Simulation summary

r²SCAN+rVV10 predicts that a shorted capacitor of tetragonal (P4mm) PbTiO3 (001) on SrO-ended SrRuO3(001) and under Al(001) (17 cation planes thick, ending in TiO2, cubic perovskite SrRuO3 and fcc Al strained to fit the film, abrupt single-domain model, polarized away from the top interface, planes counted from the interface that the polarization points away from) (remark: not checked against measurements; an electrode reconstructed) has a density of states at the Fermi level in cation plane 1 of 0.42 per eV per cation, a density of states at the Fermi level in cation plane 2 of 0.0078 per eV per cation, a density of states at the Fermi level in cation plane 3 of 0.38 per eV per cation, a density of states at the Fermi level in cation plane 4 of 0.0032 per eV per cation, a density of states at the Fermi level in cation plane 5 of 0.27 per eV per cation and a density of states at the Fermi level in cation plane 6 of 0.0025 per eV per cation. r²SCAN+rVV10 gives a shorted capacitor of tetragonal (P4mm) BaTiO3 (001) between Cr(001) electrodes (16 cation planes thick, ending in TiO2 below and BaO above, bcc Cr strained to fit the film, abrupt single-domain model, polarized away from the top interface, reached by spontaneous reversal from the opposite polarity, planes counted from the interface that the polarization points away from) (remark: not checked against measurements) a density of states at the Fermi level in cation plane 1 of 0.038 per eV per cation, a density of states at the Fermi level in cation plane 2 of 0.42 per eV per cation, a density of states at the Fermi level in cation plane 3 of 0.0056 per eV per cation, a density of states at the Fermi level in cation plane 4 of 0.53 per eV per cation, a density of states at the Fermi level in cation plane 5 of 0.0055 per eV per cation and a density of states at the Fermi level in cation plane 6 of 0.36 per eV per cation. r²SCAN+rVV10 gives a short-circuited W(110)/HfO₂(001)/W(110) capacitor with a polar Pca2_1 film (8 cation planes thick, bcc W strained to fit the film, abrupt single-domain model, polarization counted from cubic fluorite, with 1 O added for each outermost cation at its top interface, polarized away from the top interface, planes counted from the interface that the polarization points away from) (remark: not checked against measurements) a density of states at the Fermi level in cation plane 1 of 0.028 per eV per cation, a density of states at the Fermi level in cation plane 2 of 0.0016 per eV per cation, a density of states at the Fermi level in cation plane 3 of 0.00013 per eV per cation, a density of states at the Fermi level in cation plane 4 of 8.4e-06 per eV per cation, a density of states at the Fermi level in cation plane 5 of 5.2e-05 per eV per cation and a density of states at the Fermi level in cation plane 6 of 0.00065 per eV per cation. r²SCAN+rVV10 gives a shorted capacitor of polar (Pca21) Hf0.5Zr0.5O2 (001) between Ti-ended TiN(111) electrodes (8 cation planes thick, ordered alloy, rock-salt TiN strained to fit the film, abrupt single-domain model, polarization counted from cubic fluorite, with Nb in place of all the outermost cations and 1/2 O added for each outermost cation at its top interface, polarized away from the top interface, planes counted from the interface that the polarization points away from) (remark: not checked against measurements; the film became distorted at an interface) a density of states at the Fermi level in cation plane 1 of 0.35 per eV per cation, a density of states at the Fermi level in cation plane 2 of 0.013 per eV per cation, a density of states at the Fermi level in cation plane 3 of 0.0011 per eV per cation, a density of states at the Fermi level in cation plane 4 of 0.00015 per eV per cation, a density of states at the Fermi level in cation plane 5 of 0.00051 per eV per cation and a density of states at the Fermi level in cation plane 6 of 0.0084 per eV per cation.